Simulation summary

Within TPSS, a two-dimensional (2D) nanosheet of GaSe is found to have an ionization potential of 5.61 eV.